DFT (r2SCAN) run on tetragonal Ga₃Ir₄ZrY₂ [P4̄m2] finished: ρλ along the worst axis = 52.2 ×10⁻¹⁶ Ω m²
DFT (r2SCAN) run on tetragonal Ag₅Y₄La [P4/mmm] finished: ρλ along the worst axis = 20.6 ×10⁻¹⁶ Ω m²
DFT (r2SCAN) run on tetragonal AlCuMn₂ [P4mm] finished: ρλ along the worst axis = 16.0 ×10⁻¹⁶ Ω m², degree of transport spin polarisation = -23 %
DFT (r2SCAN) run on orthorhombic In₅Cu₂Sr [Immm] finished: ρλ along the worst axis = 23.2 ×10⁻¹⁶ Ω m²